First-principles data

At the HSE06 level, Zn2Si2PSb2As [C2, no. 5] shows a computed band gap of 1.1 eV.
According to HSE06, a silicon dopant on a boron site (Si_B) in CdB2GeO6 [R-3, no. 148] (1 out of 8) (remark: doubtful: it includes the strain energy of another functional's geometry) has a substitution energy E_sub of 2.6 eV.
At the PET-OMat-S+D3(BJ) (machine-learned potential) level, Rb2Pt4SeS5 [Cm, no. 8] shows a formation energy of -0.7 eV/atom.
According to r²SCAN, Fe5Co3 [I4/mmm, no. 139] has a V/N of 11 A^3/atom.
According to r²SCAN+SOC, HfTiAuCu [P4mm, no. 99] (remark: doubtful: it includes the strain energy of another functional's geometry) has a formation energy of -0.4 eV/atom.
According to PBEsol, NbV2 [Fd-3m] has a DOS near EF (about ±0.4 eV) of 1.264 states/eV per atom.
According to optB88-vdW, a neutral arsenic-on-zinc antisite (As_Zn) in LaZnHfAs3 [P21/m, no. 11] (24 atoms per supercell, pure elements as reference) (remark: doubtful: it includes the strain energy of another functional's geometry) has a formation energy of 1.9 eV.
At the r²SCAN level, CaRhP [I41md] shows a V/N of 19 A^3/atom.
At the PET-MAD-S 1.6 (machine-learned potential) level, Rb2NaHgF6 [I4/m, no. 87] shows a lowest ω_opt(Γ) (< 0 if imaginary) of 15.83 1/cm.
At the r²SCAN level, an iron dopant on a tungsten site (Fe_W) (4-fold site) in lanthanum(III) tungstate [C2/c, no. 15] (1 out of 6) shows a net μ_spin per cell of 2 Bohr magnetons and a maximum atom-resolved spin moment of 1.320 Bohr magnetons.
At the DD-RSH-CAM level, a niobium dopant on a silicon site (Nb_Si) in chalcopyrite magnesium silicon diphosphide (1 out of 10) shows a computed energy gap between occupied and unoccupied states of 1.534 eV, a net μ_spin per cell of 1 Bohr magnetons and a maximum atom-resolved spin moment of 0.723 Bohr magnetons.
At the PBEsol level, an oxygen dopant on a nitrogen site (O_N) (site 2 of 2) in Mo4N3 [Imm2, no. 44] (11.1% O doping) shows a DOS near EF (about ±0.4 eV) of 0.444 states/eV per atom.
At the PET-OMat-S (machine-learned potential) level, P substituting for Sb (next to 3 Ga and 1 In) in InGa5Sb6 [P2] (1 in 12) shows a substitution energy E_sub of -0.2 eV.
At the SevenNet-0 (machine-learned potential) level, Cs2BaSrTe2F2 [P4mm, no. 99] shows a V/N of 33 A^3/atom.
According to r²SCAN+SOC, the (10-10) surface of Zr2Ta3Ir [P63/mmc] (4.8 Å film) has a DOS near EF (about ±0.2 eV) of 1.332 states/eV per atom.
At the r²SCAN level, the (110) surface of ZrAu2 [I4/mmm] (5.0 Å film) shows a DOS near EF (about ±0.2 eV) of 0.481 states/eV per atom.
According to HSE06, a neutral missing zinc atom (V_Zn) in MgCd2ZnSe4 [Pm, no. 6] (periodic cell with 32 atoms) (remark: doubtful: the k-mesh, or the interpolation on it, may be too coarse) has a computed largest energy gap near the Fermi level of 2.121 eV.
According to MS-PBEl, CuAl2Ru2 [P4/m, no. 83] has a DOS near EF (about ±0.4 eV) of 0.604 states/eV per atom.
At the TASK level, the (100) rubidium monouranate surface [I4/mmm, no. 139] (4.3 Å slab) shows an IP of 3.5 eV.
At the HSE06 level, the (10-10) surface of La3Rh2CuIn3 [P-62m] (13.0 Å film) (remark: doubtful) shows a DOS near EF (about ±0.2 eV) of 0.421 states/eV per atom.
According to PBEsol, YCo2Ge2 [P4/nmm, no. 129] has a DOS near EF (about ±0.2 eV) of 0.767 states/eV per atom, an arithmetic mean of the Voigt and Reuss shear moduli of 55.61 GPa, a VRH Young's modulus of 148.3 GPa, a C11 of 215.6 GPa, a C12 of 100.3 GPa and a C13 of 125.6 GPa.
At the HSE06 level, the (010) surface of K3F2Br [Immm] (13.1 Å film) shows a surface energy per unit area of 0.2 J m-2.
At the HSE06 level, a slab cut parallel to the (11-20) plane of gadolinium diboride (approximately 8 Å thick, with Hf on the outermost Gd sites) shows a net spin moment of 1.4 μB/atom.
According to PBEsol, the (001) ScZr8 surface [I4/mmm, no. 139] (6.6 Å slab) has a surface energy per unit area of 1.6 J m-2.
At the sX-LDA level, the (001) surface of CdTe [Pnma] (15.3 Å film) shows an EA of 4.2 eV. In the lab, CdTe (zinc blende, F-43m) shows an electron affinity of 4.28 eV (300 K).
According to r²SCAN, a cadmium dopant on an aluminum site (Cd_Al) (6-fold site) in CaY2Cu2Al7 [R-3m, no. 166] (1 out of 28) has a unit-cell parameter a of 5.527 Å, a unit-cell parameter c of 25.42 Å, an average distance from the impurity site to the 6 nearest atoms of 2.802 Å and a relative variation of the volume per atom of 0.651 %.
At the r²SCAN level, Cu4InGaAl2S8 [Amm2] shows an effective mass of electrons of 0.22 m_e.
According to AM05, the (100) surface of Au3Ag8 [C2/m] (4.4 Å film) (remark: doubtful) has an electron work function of 4.3 eV.
According to PBEsol, PdAuSb4 [P4/mmm, no. 123] has a V/N of 25 A^3/atom.
According to r²SCAN, the (100) Ta4Rh5 surface [I4/mmm, no. 139] (8.4 Å slab) has a surface energy per unit area of 2.8 J m-2.
According to r²SCAN, Ni3Sn [Pmmn] has a unit-cell parameter a of 4.229 Å, a unit-cell edge length b of 5.287 Å, a unit-cell parameter c of 4.496 Å, a volumetric mass density of 9.740 g cm⁻³, a mean distance to the closest neighbouring atom of 2.532 Å and a shortest interatomic contact of 2.512 Å.
According to r²SCAN, the (11-20) Ti2InN MAX phase surface (4.6 Å slab) has an electron work function of 3.8 eV.